First-principles data

We ran r²SCAN on Ag3Zn4 in P63/m and found that its first-neighbor distance r(Ag–Zn) is 2.71 Å.

When Na4Au2BiAs in Amm2 is calculated with r²SCAN, the first-neighbor distance r(Au–As) is 2.51 Å, the first-neighbor distance r(Au–Bi) is 2.77 Å, the first-neighbor distance r(Na–As) is 3.07 Å and the first-neighbor distance r(Na–Bi) is 3.12 Å.

When CsBi2Br7 in P-1 is calculated with r2SCAN+rVV10, the first-neighbor distance r(Bi–Br) is 2.67 Å and the first-neighbor distance r(Cs–Br) is 3.74 Å.

When Hf2Zr4C3P3 in C2/c is calculated with r²SCAN, the first-neighbor distance r(Hf–C) is 2.33 Å, the first-neighbor distance r(Zr–C) is 2.37 Å and the first-neighbor distance r(Hf–P) is 2.65 Å.